InGaZnO4 in a low-density amorphous state at 5.24 g/cm³, O atom (of a hydroxyl; neighbours Zn at 1.97 Å (which has 4 O), Zn at 2.17 Å (4 O), In at 2.20 Å (5 O); H at 0.970 Å; 0.97 Å from the defect) at interstitial H (charge +1; as a hydroxyl; nearest metals Zn at 2.4 Å, In at 2.6 Å, Zn at 2.6 Å, Zn at 2.8 Å and In at 2.9 Å), spectral broadening 1 eV, measured ZnO peak used as the energy calibration standard / r2SCAN with half a core hole (remark: such values missed their lab check; a learned potential made the glass) / O K-edge onset energy (σ = 0.25 Mb): 534.01 eV / centroid energy of the O K-edge absorption spectrum between 528 and 548 eV: 540.12 eV / O K-edge XAS peak position (1st of 3 peaks): 536.9 eV / O K-edge NEXAFS peak energy (2nd peak out of 3): 541.6 eV / oxygen K-edge NEXAFS peak position (3rd peak out of 3): 546.9 eV